First-principles data

Compound	Symmetry	Functional	Remark	net magnetization [μ_B/atom]	observed
BaZnSbF	P4/nmm	r2SCAN+rVV10	-	0.00	-
Sr3InN	Pm-3m	DFT-LDA	-	0.00	-
CsSiTe₃	Cc	r2SCAN+rVV10	-	0.00	-
YBrF	R-3m	optB86b-vdW	-	0.00	-
Yb2P	R-3m	r2SCAN meta-GGA	the magnetic order is undecided	0.33	-
NiBi₆Br	Cm	r2SCAN+rVV10	-	0.00	-
Zn₃Se₂Br₂	P-4m2	r2SCAN+rVV10	-	0.00	-
ZnGa₄	P4/mmm	r2SCAN+rVV10	-	0.00	-
magnesium aluminum oxide spinel	-	r2SCAN meta-GGA	-	0.00	-
Au₂PbSb	Pmc2₁	DFT (PBEsol)	-	0.00	-
YScAu₂Sn₂	P-4m2	r2SCAN+rVV10	-	0.00	-
Mg₅CdAs	P4/mmm	r2SCAN+rVV10	-	0.00	-
Sr2Pb	Pnma	r2SCAN+rVV10	-	0.00	-
K2Na6Ni3Ga4	P-3m1	r2SCAN+rVV10	-	0.00	-
BaCu₂S₂	Pnma	r2SCAN meta-GGA	-	0.00	-
NaCuIn₂S₄	I-4	r2SCAN meta-GGA	-	0.00	-
Zr₇B₁₀N₂	R-3m	r2SCAN meta-GGA	-	0.00	-
LiTiCoSn	F-43m	r2SCAN+rVV10	-	0.00	-
Li₃PdH₃	P4/mmm	DFT (PBEsol)	-	0.00	-
sodium yttrium bromide	P2₁/c	r2SCAN+rVV10	-	0.00	-
Tl₅Te₃	I4/mcm	r2SCAN+rVV10	-	0.00	-
ZnGaAl	Cmcm	r2SCAN meta-GGA	-	0.00	-
C15 LaMg₂	Fd-3m	r2SCAN meta-GGA	-	0.00	-
Yb2CdSb2	Cmc21	r2SCAN+rVV10	-	0.00	-
PSBr	Ama2	r2SCAN+D4	-	0.00	-
lithium tetrafluoroaluminate	Cmc2₁	r2SCAN meta-GGA	-	0.00	-
Li₅MgAlSn	R3m	r2SCAN meta-GGA	-	0.00	-
KSnP	P3m1	r2SCAN meta-GGA	-	0.00	-
ScTiN₂	I4₁/amd	r2SCAN meta-GGA	-	0.00	-
NdRu₂Si₂	I4/mmm	r2SCAN meta-GGA	4f moments left out	0.00	NdRu2Si2 (phase not stated): saturation moment per atom = 0.56 μB (along c, 4.2 K, magnetization curves)
Ga5P3Se2S	Pmm2	HSE06 hybrid DFT	-	0.00	-
cadmium germanium nitride	Pca2₁	r2SCAN meta-GGA	-	0.00	-